Computed values

ZrGeSi4N8 (I-4)
functional: PBE
remark: doubtful
hole mass (harmonic mean over directions): 2.179 m_e

Ba3ZrHf2O9 (P4/mmm)
functional: r²SCAN
remark: doubtful
hole mass (harmonic mean over directions): 1.259 m_e